| Formula | Symmetry | System | Method | Remark | Substitution energy [eV] |
|---|---|---|---|---|---|
| Ir5TiMg2B2 | P4/mbm | Cu-for-Ir substitution (CuIr) (4-fold site), 1 out of 20 | DFT (PBEsol) | doubtful | 1.12 |